First-principles data

Formula  System  Functional  Remark  Result
MgZnO2 (Pmc21) with Nb on 12.5% of the Mg sites (2.6×10²¹ cm⁻³)  ordered alloy, periodic array of neutral dopants, at the undoped r2SCAN lattice, no spin-orbit coupling  r2SCAN  the same calculation in HSE06 missed its lab check  Fermi energy measured from the top of the valence band 4.216 eV; blue shift of the absorption edge 1.574 eV; electron effective mass from the plasma frequency 0.619 m_0; unscreened plasma energy ħω_p 2.43 eV
amorphous Ga-Zn oxide (Ga:Zn = 5:1)  Ga atom (bonded to 4 O; to 5 O without the defect; 3.94 Å from the defect) at an O vacancy with one H 2.1 Å away (charge -1; as H on metal; the missing O was bonded to 3 Ga; the metals nearest to the vacant site are Ga at 1.5 Å, Ga at 1.7 Å, Ga at 2.5 Å, Ga at 3.5 Å and Zn at 3.5 Å)  HSE06 on r²SCAN geometries  such values missed their lab check; a learned potential made the glass; metals trap two of the electrons  ⁷¹Ga quadrupolar coupling constant C_Q 14.0 MHz
HfCp2Cl2 adsorbed on Si-terminated HfSi(210) (axes b < c < a)  -  optB88-vdW//rev-vdW-DF2  the same calculation in rev-vdW-DF2 missed its lab check  E_ads (negative if bound) -2.07 eV; formation energy relative to Hf(s), CH₄(g), HCl(g) and H₂(g) 4.42 eV
additional C atom in a-Ta₃₆Si₁₄N₅₀  single periodic cell, energetically preferred site, surrounded by Ta at 2.03, 2.21, 2.25, 2.39, 2.58 Å  r2SCAN  a most stable site has a host atom moved to another place, and a lower one may have been missed; a learned potential made the glass  carbon vibrational wavenumber in the fixed host (lowest of three modes) 333 cm⁻¹; rigid-host ν_vib(C) for the middle of the three modes 519 cm⁻¹; vibrational frequency ν_max of C (highest of 3 modes, fixed host) 793 cm⁻¹